Simulation summary

Formula & Symmetry & Method & Result \\
\hline
TlNpNbO6 & P-31c & r²SCAN+U & main component V$_{zz}$ of the EFG tensor at Tl -6.53 ×10²¹ V/m²; (V$_{xx}$ − V$_{yy}$)/V$_{zz}$ at the Tl site 0.00; main component V$_{zz}$ of the EFG tensor at Nb 1.45 ×10²¹ V/m²; (V$_{xx}$ − V$_{yy}$)/V$_{zz}$ at the Nb site 0.00; Nb NQCC (absolute value) 11.2 MHz; highest Nb NQR frequency 1.87 MHz \\
PaTiCl$_{6}$ & No. 12 & r²SCAN+U+rVV10 & main component V$_{zz}$ of the EFG tensor at Ti -4.93 ×10²¹ V/m²; (V$_{xx}$ − V$_{yy}$)/V$_{zz}$ at the Ti site 0.40; Ti NQCC (absolute value) 29.4 MHz; highest Ti NQR frequency 6.20 MHz \\
Na$_{4}$Fe$_{2}$O$_{5}$ & No. 14 & r²SCAN+U & G 32.0 GPa; Young's modulus 82.3 GPa; negative ratio of transverse to axial strain 0.29; mass per unit volume 3.20 g cm⁻³; K 64.5 GPa; universal anisotropy index (5G_V/G$_{R}$ + K$_{V}$/K$_{R}$ − 6) 0.44 \\
TlAgIn$_{2}$Cl$_{8}$ & No. 148 & r²SCAN+rVV10 & band center ε_5s − E$_{VBM}$ of occupied In states -7.03 eV; In 5p electron count per atom (filled states) 1.4; Cl 3p electron count per atom (filled states) 5.4; band center ε_3p − E$_{VBM}$ of occupied Cl states -2.30 eV \\